Computed values

Formula & Symmetry & System & Theory & Hole mass (harmonic mean over directions) [m_e] & Energy relative to the unstrained cell [meV/atom] & Mean in-plane stress, positive in tension [GPa] \\
\hline
Al$_5$Ga$_2$Sb$_7$ & #160 & +2% biaxial strain in the (0001) plane & r2SCAN & 0.150 & 8.712 & 2.317 \\